Calculated properties

Nb$_{2}$B$_{3}$Cl in Cmcm, No. 63
functional: r²SCAN+rVV10
atomic volume: 12.4 Å3/atom

Tl$_{2}$In$_{2}$Te$_{3}$ in R$\bar{3}$m, No. 166
functional: r²SCAN
atomic volume: 37.5 Å3/atom

LaCdSb2 in P4/nmm
functional: r²SCAN
atomic volume: 28.3 Å3/atom

Zn2GaTe2SeI in Cm
functional: r²SCAN
atomic volume: 30.0 Å3/atom

ZrCuSi in P4/nmm, No. 129
functional: r²SCAN
atomic volume: 15.6 Å3/atom

LiLaO(OH)2 in P21
functional: HSE06
atomic volume: 11.5 Å3/atom

ScAgBe$_{4}$ in Cmmm, No. 65
functional: r²SCAN
atomic volume: 12.0 Å3/atom

Hg3SiTe2F6 in P-3m1, no spin
functional: r²SCAN
atomic volume: 20.1 Å3/atom

ZrSnSe$_{3}$ in R3m, No. 160
functional: HSE06+D3
atomic volume: 24.8 Å3/atom

KNi$_{3}$Bi$_{5}$ in P6mm, No. 183
functional: r²SCAN
atomic volume: 26.9 Å3/atom

NaCaPt2P2 in Imm2
functional: PBE
atomic volume: 19.7 Å3/atom

HfCuSiAs in P4/nmm
functional: r²SCAN+rVV10
atomic volume: 15.7 Å3/atom